Task: estimate the DFT-PBEsol result for Fe1 Ge4 Mn1 in I422, tetragonal (+2% biaxial strain parallel to (100), zero out-of-plane strain).
Answer: density of states within about 0.2 eV of the Fermi level 0.573 states/eV per atom, spin polarisation near the Fermi level -26.99 %, largest spin moment on one atom 1.485 μB, energy relative to the unstrained cell 11.94 meV/atom and mean in-plane stress, positive in tension 6.623 GPa

In the lab, Tl2S (R-3) shows a band gap of 1.0 eV (approximate).
Q: What does mBJ give for Tl2S (dithallium sulfide) in P63/mmc, hexagonal?
A: The calculated smallest direct gap is 0.655 eV.

Q: What does DFT (LDA) give for Al1 Ir1 Ni1 Ru1 in R3m, rhombohedral (remark: doubtful: it includes the strain energy of another functional's geometry)?
A: The formation energy is -0.1 eV per atom.

Q: What does DFT-PBE give for ScNbSi2 in Pmc21?
A: The density of states within about 0.2 eV of the Fermi level is 0.266 states/eV per atom.

Task: estimate the DFT-r2SCAN result for Ge3 Sn1 in P21/m, monoclinic (under biaxial strain of -0.8% in the (001) plane).
Answer: lattice constant a 6.823 Å, lattice constant b 4.101 Å, lattice constant c 7.286 Å, density 5.483 g/cm³, mean distance to the nearest neighbour 2.513 Å and shortest distance from Sn to its first shell of neighbours 2.581 Å

Q: What does MS2 give for Hg1 Ir3 N1 in Pm-3m, cubic?
A: The density of states within about 0.2 eV of the Fermi level is 0.857 states/eV per atom.

Q: What does DFT (LDA) give for Al1 Pb1 Te1 in R-3m, rhombohedral?
A: The formation energy is 0.0 eV per atom.

Task: estimate the PET-OMAD-S (machine-learned potential) result for stannite Cu2CdSiTe4.
Answer: formation energy -0.1 eV per atom